Calculated properties

Task: estimate the DFT (r2SCAN) result for Ga substituting for In (next to 3 As, 2 In and 1 Sb) in In3AsSb2 (P1) (1 in 18).
Answer: mean density of states in a window of roughly ±0.4 eV centred on E_F 0.322 states/eV per atom

Task: estimate the rVV10 result for a sheet of Zr2TaS6 (C2/m) (1 layer).
Answer: mean density of states in a window of roughly ±0.2 eV centred on E_F 0.372 states/eV per atom

Task: estimate the r2SCAN+D3(BJ)-ATM result for BaSrGe3 (Cmcm).
Answer: formation energy per atom -0.64 eV/atom

Task: estimate the hybrid DFT (HSE06) result for Y3PO3 (P-1).
Answer: calculated largest eigenvalue gap in the neighborhood of the Fermi level 2.125 eV and calculated HOMO-LUMO gap 2.125 eV

Q: What does DFT (r2SCAN) give for NbTa3C2N2 (P-6m2)?
A: The lattice parameter a is 2.993 angstrom and the c-axis lattice parameter is 11.48 angstrom.

Task: estimate the SevenNet-0 (machine-learned potential) result for the strontium zinc phosphide SrZn2P2 (I4/mmm).
Answer: compression modulus 51 GPa

Q: What does hybrid DFT (HSE06) give for the (110) surface plane of TaCoAl2 intermetallic (P4/mmm) (10.0 Å film)?
A: The calculated bandgap is 0.00 eV.

Q: What does DFT (PBEsol) give for the point defect Sb_W in scheelite WCaO4 (12.5% Sb)?
A: The net μ_spin per cell is 0.992 μB and the largest on-site spin moment is 0.083 μB.

Q: What does DFT (PBEsol) give for Ca8As5P (I-4)?
A: The mean density of states in a window of roughly ±0.4 eV centred on E_F is 0.641 states/eV per atom.

Task: estimate the SevenNet-0 (machine-learned potential) result for SrTeO4 (C2/c).
Answer: Hill-averaged shear modulus G_H 35.75 GPa, polycrystalline Young's modulus (Hill) 90.59 GPa, ν (Hill average) 0.267, speed of sound (longitudinal, polycrystalline) 4.666 km s⁻¹, transverse elastic wave velocity in the polycrystal 2.631 km s⁻¹ and elastic Debye temperature θ_D 353.6 K

Task: estimate the r2SCAN+D3(BJ) result for WTa2Ge3Si3 (C2).
Answer: mean atomic volume 14.6 Å³ per atom

Task: estimate the DFT (PBEsol) result for a neutral Se vacancy (next to 1 V and 2 W) in a sheet of WMoVSe6 (27-atom cell, from the pure elements).
Answer: E_f 2.88 eV

Task: estimate the PET-OMAD-S (machine-learned potential) result for the (100) surface plane of cesium rubidium bromide CsRb4Br5 (I4/mmm) (9.8 Å film).
Answer: E_surf 0.18 J m-2

Q: What does CAM-B3LYP give for Ga2S2Se (I41md)?
A: The calculated bandgap is 6.30 eV.

Q: What does optPBE-vdW give for the point defect Ru_Cu⁰ in strontium ruthenium copper oxide SrRuCuO5 (C2/c) (32-atom cell, from the pure elements) (remark: doubtful: it includes the strain energy of another functional's geometry)?
A: The E_f is -1.19 eV.

Task: estimate the hybrid DFT (HSE06) result for the point defect Ge_C in 211 MAX phase AlV2C (1 in 8).
Answer: mean density of states in a window of roughly ±0.4 eV centred on E_F 0.455 states/eV per atom

Q: What does DFT (r2SCAN) give for the (010) surface plane of cesium lithium cadmium oxide CsLiCdO2 (P-1) (5.6 Å film)?
A: The E_surf is 0.56 J m-2.

Q: What does DFT (r2SCAN) give for the (010) surface of CsMgInAs2 (C2/m) (4.4 Å film)?
A: The IP is 4.13 eV.

Q: What does r2SCAN+rVV10 give for the point defect Mg_Ca (17-fold site) in calcium silicide CaSi3 (I4/mmm) (1 in 16)?
A: The ΔE_sub is 1.99 eV.

Q: What does GAM give for the (001) surface plane of Nb (Cccm) (21.6 Å film)?
A: The electron work function is 4.41 eV.
Experimentally, Nb (bcc, Im-3m) has a work function of 4.02 eV (single crystal, (001) face).

Task: estimate the DFT (r2SCAN) result for a neutral Mo vacancy in TaNb2Mo2Si10 (Fmmm) (45-atom cell).
Answer: average outward breathing displacement of the defect's nearest neighbours -0.026 angstrom and largest displacement magnitude among host-lattice atoms 0.102 angstrom

Task: estimate the MACE-MPA-0 (machine-learned potential) result for Co2Fe4SiGe (P-4m2).
Answer: Fe2CoGe–Fe2CoSi mixing energy (F-43m endmembers as reference) 3.708 meV/atom

Task: estimate the DFT (r2SCAN) result for the point defect V_Cd⁰ (site 3 of 8) in Cd8S4SeTe3 (P1) (32-atom cell).
Answer: average outward breathing displacement of the defect's nearest neighbours -0.323 angstrom and largest displacement magnitude among host-lattice atoms 0.510 angstrom

Q: What does DFT (r2SCAN) give for the praseodymium chromium oxide PrCrO4 (I4_1/amd) (remark: doubtful: it includes the strain energy of another functional's geometry)?
A: The formation energy per atom is -2.70 eV/atom.

Task: estimate the DFT (r2SCAN) result for the (111) surface plane of SrTl3 intermetallic (Pm-3m) (8.4 Å film).
Answer: electron work function 3.21 eV

Task: estimate the SevenNet-l3i5 (machine-learned potential) result for HfNb4N5 (I4/m) (remark: without LO-TO splitting).
Answer: highest optical phonon frequency at Γ 557 cm^-1

Q: What does DFT (PBEsol) give for WCoSrBaO6 (F-43m) (remark: not the ground state)?
A: The mean density of states in a window of roughly ±0.4 eV centred on E_F is 0.336 states/eV per atom, the electron spin polarization in an energy window around E_F is -87.92 % and the largest on-site spin moment is 2.578 μB.

Q: What does TASK give for Sr4SeSI4 (C2/m) (remark: doubtful)?
A: The electron band mass is 0.63 m_0.

Q: What does DFT (r2SCAN) give for the (11-20) surface plane of CoAg intermetallic (P3m1) (5.4 Å film)?
A: The E_surf is 1.30 J m-2.

Task: estimate the MS0 result for the point defect Ti_Au⁰ (next to 2 Au, 2 Ti and 8 Zn) in TiAu2Zn2 intermetallic (Cmcm) (30-atom cell).
Answer: mean density of states in a window of roughly ±0.4 eV centred on E_F 0.530 states/eV per atom

Task: estimate the GW (G0W0@r2SCAN) result for the (11-20) surface plane of zirconium mercury sulfide ZrHgS2 (R-3m) (3.6 Å film).
Answer: calculated E_g^dir 4.301 eV

Task: estimate the hybrid DFT (HSE06) result for the point defect O_N (next to 3 Hf and 3 Zr) in hafnium zirconium titanium nitride Hf3Zr4TiN8 (R-3m) (1 in 16) (remark: doubtful: it includes the strain energy of another functional's geometry).
Answer: ΔE_sub -1.06 eV